Simulation summary

DFT-r2SCAN predicts that polar orthorhombic (Pca21) ZrO2 with Ca on 6.25% of the cation sites and compensating vacancies on 3.12% of the O sites (stress-free, one quasi-random Zr30Ca2O62 cell, single domain, axis 1 the long one and 3 along the polarization as counted from fluorite) (remark: not checked against measurements; the polar phase is strongly distorted) has a stiffness coefficient C44 of 69 GPa, a stiffness coefficient C55 of 56 GPa and a stiffness coefficient C66 of 80 GPa.
DFT-PBEsol predicts that Hf₀.₅Zr₀.₅O₂ (polar orthorhombic, Pca2_1) co-doped with La on 12.5% and Si on 6.25% of cation sites, with charge-compensating vacancies on 3.12% of the O sublattice (zero stress, single Hf₁₃Zr₁₃La₄Si₂O₆₂ SQS, single domain, axis 1 ∥ long axis, axis 3 ∥ P (fluorite reference)) (remark: not checked against measurements) has a stiffness coefficient C44 of 54 GPa, a stiffness coefficient C55 of 43 GPa and a stiffness coefficient C66 of 50 GPa.
r²SCAN+rVV10 predicts that HfO₂:Ba (Pca2₁, 3.12% cation-site substitution, 1.56% of O sites vacant for charge balance) ((001) layer strained biaxially by -1%, random alloy modelled by a single Hf₃₁BaO₆₃ SQS, no domain walls, long axis as 1 and polarization direction as 3, fluorite taken as the nonpolar reference) (remark: not checked against measurements) has a stiffness coefficient C44 of 98 GPa, a stiffness coefficient C55 of 98 GPa and a stiffness coefficient C66 of 136 GPa.
r²SCAN+rVV10 gives HfO₂ (polar orthorhombic, Pca2_1) co-doped with La on 12.5% and Ti on 6.25% of cation sites, with charge-compensating vacancies on 3.12% of the O sublattice (zero stress, single Hf₂₆La₄Ti₂O₆₂ SQS, single domain, axis 1 ∥ long axis, axis 3 ∥ P (fluorite reference)) (remark: not checked against measurements; the polar phase is strongly distorted) a stiffness coefficient C44 of 73 GPa, a stiffness coefficient C55 of 39 GPa and a stiffness coefficient C66 of 82 GPa.
DFT-PBEsol predicts that polar orthorhombic (Pca21) ZrO2 with Al on 6.25% of the cation sites and compensating vacancies on 1.56% of the O sites ((001) film at -2% biaxial strain, one quasi-random Zr30Al2O63 cell, single domain, axis 1 the long one and 3 along the polarization as counted from fluorite) (remark: not checked against measurements) has a stiffness coefficient C44 of 67 GPa, a stiffness coefficient C55 of 68 GPa and a stiffness coefficient C66 of 110 GPa.
DFT (LDA) predicts that polar orthorhombic (Pca21) Hf₀.₅Zr₀.₅O₂ with Ta on 6.25% of the cation sites and N on 3.12% of the anion sites (zero stress, single Hf₁₅Zr₁₅Ta₂O₆₂N₂ SQS, single domain, axis 1 ∥ long axis, axis 3 ∥ P (fluorite reference)) (remark: not checked against measurements) has a stiffness coefficient C44 of 91 GPa, a stiffness coefficient C55 of 97 GPa and a stiffness coefficient C66 of 137 GPa.
DFT-r2SCAN gives polar orthorhombic (Pca21) Hf0.5Zr0.5O2 with Sc on 6.25% of the cation sites and Ta on 6.25% of the cation sites (stress-free, one quasi-random Hf14Zr14Sc2Ta2O64 cell, single domain, axis 1 the long one and 3 along the polarization as counted from fluorite) (remark: not checked against measurements) a stiffness coefficient C44 of 90 GPa, a stiffness coefficient C55 of 86 GPa and a stiffness coefficient C66 of 127 GPa.
DFT (LDA) predicts that HfO₂:Sc (Pca2₁, 12.5% cation-site substitution, 3.12% of O sites vacant for charge balance) (zero stress, single Hf₂₈Sc₄O₆₂ SQS, single domain, axis 1 ∥ long axis, axis 3 ∥ P (fluorite reference)) (remark: not checked against measurements) has a stiffness coefficient C44 of 79 GPa, a stiffness coefficient C55 of 79 GPa and a stiffness coefficient C66 of 116 GPa.
r²SCAN+rVV10 predicts that Hf₀.₅Zr₀.₅O₂:Zn (Pca2₁, 6.25% cation-site substitution, 3.12% of O sites vacant for charge balance) (zero stress, single Hf₁₅Zr₁₅Zn₂O₆₂ SQS, single domain, axis 1 ∥ long axis, axis 3 ∥ P (fluorite reference)) (remark: not checked against measurements) has a stiffness coefficient C44 of 74 GPa, a stiffness coefficient C55 of 76 GPa and a stiffness coefficient C66 of 102 GPa.
DFT-HSE06 gives HfO₂:Ce (Pca2₁, Ce on 18.8% of cation sites) (zero stress, single Hf₂₆Ce₆O₆₄ SQS, single domain, axis 1 ∥ long axis, axis 3 ∥ P (fluorite reference)) (remark: not checked against measurements) a stiffness coefficient C44 of 87 GPa, a stiffness coefficient C55 of 72 GPa and a stiffness coefficient C66 of 109 GPa.
DFT (LDA) predicts that polar orthorhombic HfO₂ (space group Pca2₁) ((101) film with ε_xx = ε_yy = -1% in the film plane, monodomain, index 1 for the long axis, index 3 for the polarization direction relative to fluorite) (remark: not checked against measurements) has a stiffness coefficient C44 of 100 GPa, a stiffness coefficient C55 of 108 GPa and a stiffness coefficient C66 of 151 GPa.
DFT-HSE06 predicts that ZrO₂:Ti (Pca2₁, Ti on 6.25% of cation sites) (zero stress, single Zr₃₀Ti₂O₆₄ SQS, single domain, axis 1 ∥ long axis, axis 3 ∥ P (fluorite reference)) (remark: not checked against measurements) has a stiffness coefficient C44 of 84 GPa, a stiffness coefficient C55 of 67 GPa and a stiffness coefficient C66 of 111 GPa.
DFT-r2SCAN predicts that Hf₀.₅Zr₀.₅O₂:(Ge,Ti) in the polar Pca2₁ phase, on 3.12% and 3.12% of cation sites respectively (zero stress, single Hf₁₅Zr₁₅GeTiO₆₄ SQS, single domain, axis 1 ∥ long axis, axis 3 ∥ P (fluorite reference)) (remark: not checked against measurements) has a stiffness coefficient C44 of 83 GPa, a stiffness coefficient C55 of 69 GPa and a stiffness coefficient C66 of 112 GPa.
DFT-r2SCAN predicts that polar orthorhombic (Pca21) HfO₂ with Ta on 3.12% of the cation sites and N on 1.56% of the anion sites (zero stress, single Hf₃₁TaO₆₃N SQS, single domain, axis 1 ∥ long axis, axis 3 ∥ P (fluorite reference)) (remark: not checked against measurements) has a stiffness coefficient C44 of 97 GPa, a stiffness coefficient C55 of 93 GPa and a stiffness coefficient C66 of 136 GPa.
DFT (LDA) gives ZrO₂:(La,Ta) in the polar Pca2₁ phase, on 3.12% and 3.12% of cation sites respectively (zero stress, single Zr₃₀LaTaO₆₄ SQS, single domain, axis 1 ∥ long axis, axis 3 ∥ P (fluorite reference)) (remark: not checked against measurements) a stiffness coefficient C44 of 85 GPa, a stiffness coefficient C55 of 90 GPa and a stiffness coefficient C66 of 126 GPa.
DFT-PBEsol gives polar orthorhombic (Pca21) ZrO2 with Ca on 3.12% of the cation sites, compensating vacancies on 1.56% of the O sites and uncompensated vacancies on 3.12% of the O sites (stress-free, one quasi-random Zr31CaO61 cell, single domain, axis 1 the long one and 3 along the polarization as counted from fluorite) (remark: not checked against measurements) a stiffness coefficient C44 of 74 GPa, a stiffness coefficient C55 of 73 GPa and a stiffness coefficient C66 of 104 GPa.
r²SCAN+rVV10 gives Hf₀.₅Zr₀.₅O₂:Eu (Pca2₁, 18.8% cation-site substitution, 4.69% of O sites vacant for charge balance) (zero stress, single Hf₁₃Zr₁₃Eu₆O₆₁ SQS, single domain, axis 1 ∥ long axis, axis 3 ∥ P (fluorite reference)) (remark: not checked against measurements; the polar phase is strongly distorted; a more distorted form of the stress-free polar phase is lower) a stiffness coefficient C44 of 60 GPa, a stiffness coefficient C55 of 65 GPa and a stiffness coefficient C66 of 79 GPa.
DFT (LDA) predicts that O-deficient orthorhombic Pca2_1 ZrO₂ with uncompensated vacancies on 1.56% of the O sites (unstressed Zr₃₂O₆₃ supercell, single-domain, long axis labelled 1, positive 3 along the polarization relative to the fluorite parent phase) (remark: not checked against measurements) has a stiffness coefficient C44 of 86 GPa, a stiffness coefficient C55 of 94 GPa and a stiffness coefficient C66 of 131 GPa.
DFT-PBEsol predicts that ZrO₂:(Y,Nb) in the polar Pca2₁ phase, on 6.25% and 6.25% of cation sites respectively ((001) layer strained biaxially by -2%, random alloy modelled by a single Zr₂₈Y₂Nb₂O₆₄ SQS, no domain walls, long axis as 1 and polarization direction as 3, fluorite taken as the nonpolar reference) (remark: not checked against measurements) has a stiffness coefficient C44 of 81 GPa, a stiffness coefficient C55 of 91 GPa and a stiffness coefficient C66 of 135 GPa.
r²SCAN+rVV10 gives ZrO₂:Mn (Pca2₁, 6.25% cation-site substitution, 3.12% of O sites vacant for charge balance) (zero stress, single Zr₃₀Mn₂O₆₂ SQS, single domain, axis 1 ∥ long axis, axis 3 ∥ P (fluorite reference)) (remark: not checked against measurements) a stiffness coefficient C44 of 75 GPa, a stiffness coefficient C55 of 73 GPa and a stiffness coefficient C66 of 105 GPa.
DFT-r2SCAN gives ZrO₂:Ga (Pca2₁, 6.25% cation-site substitution, 1.56% of O sites vacant for charge balance) (zero stress, single Zr₃₀Ga₂O₆₃ SQS, single domain, axis 1 ∥ long axis, axis 3 ∥ P (fluorite reference)) (remark: not checked against measurements) a stiffness coefficient C44 of 69 GPa, a stiffness coefficient C55 of 53 GPa and a stiffness coefficient C66 of 91 GPa.
r²SCAN+rVV10 gives polar orthorhombic (Pca21) HfO2 with Be on 3.12% of the cation sites and compensating vacancies on 1.56% of the O sites ((001) film at 0% biaxial strain, one quasi-random Hf31BeO63 cell, single domain, axis 1 the long one and 3 along the polarization as counted from fluorite) (remark: not checked against measurements) a stiffness coefficient C44 of 93 GPa, a stiffness coefficient C55 of 89 GPa and a stiffness coefficient C66 of 129 GPa.
DFT-PBEsol predicts that Hf₀.₅Zr₀.₅O₂:Si (Pca2₁, Si on 9.38% of cation sites) (zero stress, single Zr₁₅Hf₁₄Si₃O₆₄ SQS, single domain, axis 1 ∥ long axis, axis 3 ∥ P (fluorite reference)) (remark: not checked against measurements) has a stiffness coefficient C44 of 70 GPa, a stiffness coefficient C55 of 40 GPa and a stiffness coefficient C66 of 86 GPa.
DFT-r2SCAN predicts that Hf₀.₅Zr₀.₅O₂:(Y,W) in the polar Pca2₁ phase, on 12.5% and 6.25% of cation sites respectively (zero stress, single Hf₁₃Zr₁₃Y₄W₂O₆₄ SQS, single domain, axis 1 ∥ long axis, axis 3 ∥ P (fluorite reference)) (remark: not checked against measurements) has a stiffness coefficient C44 of 81 GPa, a stiffness coefficient C55 of 67 GPa and a stiffness coefficient C66 of 106 GPa.
DFT-r2SCAN predicts that polar orthorhombic (Pca21) ZrO2 with Ca on 3.12% of the cation sites and compensating vacancies on 1.56% of the O sites ((001) film at +1% biaxial strain, one quasi-random Zr31CaO63 cell, single domain, axis 1 the long one and 3 along the polarization as counted from fluorite) (remark: not checked against measurements) has a stiffness coefficient C44 of 78 GPa, a stiffness coefficient C55 of 66 GPa and a stiffness coefficient C66 of 98 GPa.
DFT-r2SCAN gives HfO₂:Al (Pca2₁, 6.25% cation-site substitution, 1.56% of O sites vacant for charge balance) ((111) layer strained biaxially by 0%, random alloy modelled by a single Hf₃₀Al₂O₆₃ SQS, no domain walls, long axis as 1 and polarization direction as 3, fluorite taken as the nonpolar reference) (remark: not checked against measurements) a stiffness coefficient C44 of 78 GPa, a stiffness coefficient C55 of 61 GPa and a stiffness coefficient C66 of 103 GPa.
r²SCAN+rVV10 gives ZrO₂:Ba (Pca2₁, 3.12% cation-site substitution, 1.56% of O sites vacant for charge balance) ((001) layer strained biaxially by +2%, random alloy modelled by a single Zr₃₁BaO₆₃ SQS, no domain walls, long axis as 1 and polarization direction as 3, fluorite taken as the nonpolar reference) (remark: not checked against measurements) a stiffness coefficient C44 of 78 GPa, a stiffness coefficient C55 of 63 GPa and a stiffness coefficient C66 of 90 GPa.
DFT-HSE06 predicts that polar orthorhombic (Pca21) ZrO2 with Y on 3.12% of the cation sites, Sc on 3.12% of the cation sites and compensating vacancies on 1.56% of the O sites (stress-free, one quasi-random Zr30YScO63 cell, single domain, axis 1 the long one and 3 along the polarization as counted from fluorite) (remark: not checked against measurements) has a stiffness coefficient C44 of 83 GPa, a stiffness coefficient C55 of 74 GPa and a stiffness coefficient C66 of 110 GPa.
DFT-PBEsol gives polar orthorhombic (Pca21) ZrO2 with Tm on 12.5% of the cation sites and compensating vacancies on 3.12% of the O sites (stress-free, one quasi-random Zr28Tm4O62 cell, single domain, axis 1 the long one and 3 along the polarization as counted from fluorite) (remark: not checked against measurements) a stiffness coefficient C44 of 46 GPa, a stiffness coefficient C55 of 59 GPa and a stiffness coefficient C66 of 89 GPa.
DFT-r2SCAN predicts that Hf₀.₅Zr₀.₅O₂:(In,Ta) in the polar Pca2₁ phase, on 3.12% and 3.12% of cation sites respectively (zero stress, single Hf₁₅Zr₁₅InTaO₆₄ SQS, single domain, axis 1 ∥ long axis, axis 3 ∥ P (fluorite reference)) (remark: not checked against measurements) has a stiffness coefficient C44 of 90 GPa, a stiffness coefficient C55 of 86 GPa and a stiffness coefficient C66 of 127 GPa.
DFT-HSE06 predicts that polar orthorhombic (Pca21) Hf₀.₅Zr₀.₅O₂ with Gd on 6.25% of the cation sites and F on 3.12% of the anion sites (zero stress, single Hf₁₅Zr₁₅Gd₂O₆₂F₂ SQS, single domain, axis 1 ∥ long axis, axis 3 ∥ P (fluorite reference)) (remark: not checked against measurements) has a stiffness coefficient C44 of 90 GPa, a stiffness coefficient C55 of 80 GPa and a stiffness coefficient C66 of 119 GPa.
DFT (LDA) predicts that ZrO₂:Ce (Pca2₁, Ce on 6.25% of cation sites) ((111) layer strained biaxially by 0%, random alloy modelled by a single Zr₃₀Ce₂O₆₄ SQS, no domain walls, long axis as 1 and polarization direction as 3, fluorite taken as the nonpolar reference) (remark: not checked against measurements) has a stiffness coefficient C44 of 83 GPa, a stiffness coefficient C55 of 87 GPa and a stiffness coefficient C66 of 123 GPa.